Calculated properties

When a fcc Au(110)/tetragonal InGaP2(100) [zincblende (110)] junction is calculated with r2SCAN+rVV10 (remark: this method failed a lab check: work of separation), the work of separation is 1.63 J/m².
When bilayer ZrSe2 is calculated with r2SCAN+rVV10, the normal stiffness is 60.1 GPa/nm, the shear stiffness is 17.4 GPa/nm and the gap between the layers' outermost nuclei is 3.06 Å.
We ran r2SCAN+rVV10 with HSE06 band edges on CuPd(110) on HfO2(210) (polar orthorhombic hafnia structure) and found that its electron barrier is 3.08 eV.
We ran r2SCAN+rVV10 on a rhombohedral CdCl2(0001)/orthorhombic GeSe(100) junction and found that its work of separation is 0.227 J/m², its shortest distance across is 3.39 Å and its interface dipole is -0.0747 eV.
When a film of rhombohedral AlF3(11-20) on columbite MgNb2O6(010), fit 2 is calculated with r2SCAN+rVV10 with HSE06 band edges, the valence offset (film less substrate) is -2.54 eV and the conduction offset (film less substrate) is 3.03 eV.
We ran r2SCAN+rVV10 on R-3 BaSnF6(01-12) on F-43m CdS(110) and found that its work of separation is 0.556 J/m², its shortest distance across is 2.16 Å and its interface dipole is 0.326 eV.
When a hexagonal Ti2AlC(0001)/monoclinic In2Ge2O7(110) junction is calculated with r2SCAN+rVV10, the shortest distance across is 1.98 Å and the interface dipole is 0.172 eV.
We ran r2SCAN+rVV10 with HSE06 band edges on a film of orthorhombic CaSO4(001) on hexagonal In2Se3(10-10), fit 2 and found that its valence offset (film less substrate) is -2.74 eV and its conduction offset (film less substrate) is 3.61 eV.
When P42/nmc ZrO2(100) on R-3m SrZrN2(10-14) is calculated with r2SCAN+rVV10, the work of separation is 1.96 J/m², the shortest distance across is 2.15 Å and the interface dipole is 1.13 eV.
When an orthorhombic LaGaO3(100)/orthorhombic BaTiO3(010) junction is calculated with r2SCAN+rVV10, the work of separation is 2.91 J/m², the shortest distance across is 2.01 Å and the interface dipole is 0.251 eV.
We ran r2SCAN+rVV10 on a cubic PbTe(100)/hexagonal LaBr3(11-20) junction and found that its work of separation is 0.181 J/m², its shortest distance across is 3.57 Å and its interface dipole is 0.157 eV.
When the junction between In0.25Ga0.75As0.3125P0.6875 and AlP, strained to GaAs (001) is calculated with HSE06 with spin–orbit coupling, the electron barrier from the first layer into the second is -0.448 eV, the hole barrier from the first layer into the second is 0.627 eV, the calculated first layer's gap is 1.71 eV and the calculated second layer's gap is 1.89 eV.
We ran r²SCAN on Sc4Ta2W2Co11 [R-3m, rhombohedral] and found that its volume is 13.8 Å³ per atom.
When a tetragonal CsN3(100)/tetragonal TeO2(110) junction is calculated with r2SCAN+rVV10, the work of separation is 0.444 J/m², the shortest distance across is 2.75 Å and the interface dipole is -0.188 eV.
When P-6m2 MoC(10-10) on P42/mnm SnO2(110) is calculated with r2SCAN+rVV10, the shortest distance across is 1.38 Å and the interface dipole is -0.888 eV.
When the junction between AlGaAs (6.25% Al) and GaAsSb (25% Sb), strained to GaAs (001) is calculated with HSE06 with spin–orbit coupling, the electron barrier from the first layer into the second is -0.0118 eV, the hole barrier from the first layer into the second is -0.420 eV, the calculated first layer's gap is 1.37 eV and the calculated second layer's gap is 0.941 eV.
We ran r2SCAN+rVV10 on P63mc ZnO(11-20) on P21/m HfS3(001) and found that its work of separation is 0.392 J/m², its shortest distance across is 2.68 Å and its interface dipole is 0.821 eV.
We ran r2SCAN+rVV10 on a hexagonal Pt2B(0001)/cubic Si(111) junction, fit 2 and found that its shortest distance across is 2.38 Å and its interface dipole is 0.271 eV.
When Re(0001) on SrHfO3(001) (orthorhombic perovskite type) is calculated with r2SCAN+rVV10 (remark: this method failed a lab check: a work of adhesion's change between two substrates), the work of separation is 1.67 J/m², the work of adhesion (at most twice the metal's surface energy) is 1.67 J/m² and the contact angle is 119 degrees.
We ran r2SCAN+rVV10 on a tetragonal Nb5Si3(100)/cubic CaTe(100) junction (remark: this method failed a lab check: work of separation) and found that its work of separation is 1.45 J/m².
When an orthorhombic CaTiO3(100)/orthorhombic GdAlO3(100) junction, fit 2 is calculated with r2SCAN+rVV10, the work of separation is 3.38 J/m², the shortest distance across is 1.91 Å and the interface dipole is -0.440 eV.
We ran r²SCAN on Ti14Sn2O3 [C2/m] and found that its bulk modulus is 140 GPa.
When a film of rhombohedral InGaZnO4(11-20) on rock-salt LiF(100) is calculated with r2SCAN+rVV10 with HSE06 band edges, the valence offset (film less substrate) is 2.49 eV and the conduction offset (film less substrate) is -6.38 eV.
When Pnma Ru4Si3(001) on Pmc21 AlGaN2(010) [wurtzite (10-10)] is calculated with r2SCAN+rVV10 with HSE06 band edges (remark: this method failed a lab check: a barrier's change between two metals on one substrate), the electron barrier is 1.90 eV and the hole barrier is 2.49 eV.